DFT results

Task: estimate the r2SCAN on HSE06 geometries result for zirconium at the hafnium position complexed with a vacancy on the oxygen sublattice (ZrHf–VO) in monoclinic HfO2 (charge +1, spin 1/2, on the O site with 3 Hf at a mean 2.08 Å, about C1 symmetry, nucleus: O with 3 Hf at 2.06 to 2.10 Å, 3.62 Å from the atom with the most spin).
Answer: CQ(¹⁷O) 0.79 MHz and site spin magnetisation (Voronoi-cell integration) 0.042 electrons

Q: What does DFT-HSE06 give for magnesium at the zirconium position complexed with yttrium at the zirconium position (MgZr–YZr) in monoclinic ZrO2 in No. 14 (charge 0, spin 1/2, about C1 symmetry, nucleus: O with 1 O at 1.32 Å, 1 Zr at 2.28 Å and 1 Y at 2.40 Å, 1.32 Å from the atom with the most spin) (remark: the sign means little, as η is near 1)?
A: The CQ(¹⁷O) is -14.5 MHz and the EFG asymmetry parameter η is 0.98.